We ran DFT-PBE on bcc Na and found that its bulk modulus is 8 GPa. Experiment gives it a bulk modulus of 6.8 GPa (isothermal).
When Zr2Al (I4/mcm) (-0.5% biaxial strain in the (001) plane) is calculated with DFT-PBEsol, the volume per atom is 20 Å^3/atom.